Simulation summary

DFT-PBE run on Au-Cu compound Au2Cu (P-3m1, no. 164), Zn atom occupying a Cu lattice site, 1 of 9 replaced finished: substitution energy = -0.50 eV
DFT-PBEsol run on YB6 (yttrium boride) (Pm-3m, no. 221), La atom occupying an Y lattice site, 1 of 8 replaced finished: substitution energy = -1.13 eV
DFT-PBEsol run on Si-II, Pb substitutional, 1 of 32 replaced finished: substitution energy = 1.15 eV
DFT (r2SCAN) run on Rh-Bi compound Rh2Bi (Fm-3m, no. 225), Al atom occupying a Bi lattice site, 1 of 8 replaced finished: substitution energy = -1.18 eV
DFT-PBE run on LiMg6MnO8 (lithium magnesium manganese oxide) (P4/mmm, no. 123), Cl atom occupying an O lattice site (next to 6 Mg), 1 of 16 replaced (remark: doubtful: it includes the strain energy of another functional's geometry) finished: substitution energy = 4.64 eV
SevenNet-l3i5 (machine-learned potential) run on Mn-Fe-Al compound MnFe2Al (I4/mmm, no. 139), Cr atom occupying a Mn lattice site, 1 of 8 replaced finished: substitution energy = -0.16 eV
DFT (LDA) run on La3YO6 (P3m1), N substituting for O (site 3 of 6), 1 in 18 finished: substitution energy = 5.65 eV
r²SCAN+D3(BJ) run on SbI3Cl8 (P-1, no. 2), O atom occupying a Cl lattice site (site 2 of 4), 1 of 24 replaced (remark: doubtful) finished: substitution energy = 1.09 eV
SCAN run on Al2AsSb (P2, no. 3), Si atom occupying an Al lattice site (site 2 of 2), 1 of 12 replaced (remark: doubtful: it includes the strain energy of another functional's geometry) finished: substitution energy = 1.89 eV
SevenNet-0 (machine-learned potential) run on Na2CdSiO4 (C2221, no. 20), Ge atom occupying a Si lattice site, 1 of 4 replaced finished: substitution energy = 3.33 eV
rev-vdW-DF2 run on CsKAgGaF6 (F-43m, no. 216), Rb atom occupying a Cs lattice site, 1 of 4 replaced (remark: doubtful: it includes the strain energy of another functional's geometry) finished: substitution energy = 0.01 eV
MACE-MPA-0 (machine-learned potential) run on TaRu2Al (P4/mmm), Nb substituting for Ta, 1 in 8 finished: substitution energy = 0.40 eV
PET-OMAD-S (machine-learned potential) run on Ni2Zn2SbAs (P4mm, no. 99), Ga atom occupying an As lattice site, 1 of 4 replaced finished: substitution energy = -0.24 eV
PET-OMat-S+D3(BJ) (machine-learned potential) run on Hg2ZnTe3 (mercury zinc telluride) (C2, no. 5), Cd atom occupying a Hg lattice site, 1 of 8 replaced finished: substitution energy = -0.37 eV
PET-OMAD-S (machine-learned potential) run on ReMoO6 (rhenium molybdenum oxide) (P4/nmm, no. 129), Nb atom occupying a Re lattice site, 1 of 4 replaced (remark: doubtful) finished: substitution energy = -2.42 eV
MS2 run on MoAlSi (P3212), Sn substituting for Al, 1 in 9 (remark: doubtful: it includes the strain energy of another functional's geometry) finished: substitution energy = 1.01 eV
DFT-PBEsol run on ScAl2P3 (scandium aluminum phosphide) (P-6m2, no. 187), C atom occupying a P lattice site (next to 6 Al), 1 of 12 replaced (remark: doubtful: it includes the strain energy of another functional's geometry) finished: substitution energy = 2.62 eV
PBE+D3(BJ) run on NbSSe (P-6m2, no. 187), I atom occupying a Se lattice site, 1 of 8 replaced finished: substitution energy = -0.28 eV
r²SCAN+D3(BJ) run on 6H-ZnS, Cl atom occupying a S lattice site (site 2 of 3), 1 of 18 replaced (remark: doubtful) finished: substitution energy = 2.21 eV
PET-OMat-S (machine-learned potential) run on SnSi3C4 (P-43m), P substituting for Sn, 1 in 4 finished: substitution energy = -2.16 eV
DFT-PBE run on cubic diamond (C), P substitutional, 1 of 54 replaced finished: substitution energy = 6.31 eV
DFT-PBEsol run on TaNbN (P31m), As substituting for N (site 1 of 2), 1 in 9 finished: substitution energy = 5.49 eV
r²SCAN+rVV10 run on SnGe (tin germanide) (Imm2, no. 44), As atom occupying a Ge lattice site (site 3 of 5), 1 of 15 replaced (remark: doubtful: it includes the strain energy of another functional's geometry) finished: substitution energy = 0.22 eV
optB88-vdW run on C54 TiSi2 (Fddd, no. 70), Mo atom occupying a Ti lattice site, 1 of 12 replaced (remark: doubtful: it includes the strain energy of another functional's geometry) finished: substitution energy = 0.36 eV